Calculated properties

## the sublimation 1/2 Ga2(C5H8N3)2(Me)4(s) → GaC7H14N3(g) (C5H8N3 has SMILES C1CN2CC[N-]C2=N1), molecular crystal, space group P-1, 2 formula units per primitive cell, hypothetical packing copied from the Al analogue, an ordered model of a disordered crystal
PBE0-D4//rev-vdW-DF2 results
remark: the same calculation in rev-vdW-DF2 missed its lab check on differences between like compounds
static sublimation energy (no vibrations): 199.6 kJ/mol
sublimation enthalpy at 298 K (estimated as the static energy minus 2RT): 194.7 kJ/mol

## elementary step CH2CCCH* + * → CH2CC* + CH* on Rh(211)
optB88-vdW//rev-vdW-DF2 results
remark: not checked against measurements
reaction energy (each species adsorbed separately): -0.50 eV

## the gas-phase dissociative ionization e⁻ + Ta(NtBu) → Ta⁺ + NtBu + 2 e⁻
B2GP-PLYP-D3(BJ)//ωB97X-D3(BJ) results
remark: not checked against measurements; an atom's spin-orbit lowering may be too small
thermochemical threshold energy at 0 K: 13.65 eV

## aniline adsorbed on bare amorphous InGaZnO4, undissociated, 0.86 molecules/nm²
r2SCAN+rVV10 results
remark: one small patch, and a learned potential made the glass
deformation energy of the surface: 0.25 eV
deformation energy of the adsorbate: 0.08 eV
interaction energy of the deformed adsorbate and surface: -2.38 eV
nonlocal dispersion term of the adsorption energy: -0.43 eV

## polar Pca2₁ phase of HfO2 with 6.25 cat.% Al and compensating vacancies on 1.56% of O sites, (001) film, -2% biaxial strain, Hf30Al2O63 SQS cell, homogeneous polarization switching with polar and spacer layers interchanged
DFT (LDA) results
remark: not checked against measurements
energy of the reversed state relative to the start, with the dopants left in place: 34.2 meV per formula unit
spontaneous polarization (half the charge switched along c): 53.6 μC/cm²

## formation of SiH3(OOH) and SiH4 from H2O2 and Si2H6 in aqueous solution, in pure water, 1 M undissociated molecules, continuum solvation only
LC-ωPBE-D3(BJ)/SMD//B3LYP-D4 results
remark: checked against only a few measurements
Gibbs energy of reaction at 25 °C: -49.0 kJ/mol

## pre-reaction adduct for gas-phase formation of MoO(OSiH2OSiH2OH)F3 and HF from MoOF4 and HOSiH2OSiH2OH, singlet; second reactant: a molecular model of a pair of neighbouring silanols; surface modeled: silica
ωB97M-V//ωB97X-D3(BJ) results
remark: not checked against measurements
enthalpy at 298 K relative to the separated reactants: -78.9 kJ/mol

## the gas-phase dissociation SnCl2(OH) → SnCl2 + OH
B2GP-PLYP-D3(BJ)//ωB97X-D3(BJ) results
remark: not checked against measurements
bond dissociation energy at 0 K: 1.76 eV

## β-silicon nitride, C_N-O_i, charge +1, on the N site with 3 Si at 1.73 Å, atom: O with 1 C at 1.24 Å and 1 Si at 1.62 Å, part of the defect
DFT (r2SCAN) results
Bader charge of O (ground state): -1.41 e

## monoclinic hafnia, sulfur diffusing interstitially, path: the lowest for long-range travel within one plane, charge +2
hybrid DFT (HSE06) results
remark: a rival form or path lies close; not checked against measurements
migration volume (positive if pressure raises the barrier): 9.5 Å³
slope of the migration barrier with tensile biaxial strain in the (001) plane: 81 meV/%
slope of the migration barrier with tensile strain under uniaxial stress along [100]: -57 meV/%

## a single Rh adatom at a close-packed step of W(110)
transition-state theory on RPBE with r2SCAN+rVV10's prefactor results
remark: the same calculation in r2SCAN+rVV10 missed its lab check on barriers
rate per path of hopping along the step's foot (25 °C): 22000 s⁻¹
rate per path of hopping along the step's foot (100 °C): 940000 s⁻¹
rate per path of hopping along the step's foot (250 °C): 6.9e+07 s⁻¹
rate per path of hopping along the step's foot (400 °C): 7.6e+08 s⁻¹

## reaction TeCl3(g) → TeCl2(g) + Cl(g)
PBE0-D3(BJ)//ωB97X-D3(BJ) results
remark: not checked against measurements
bond dissociation energy at 0 K: 1.76 eV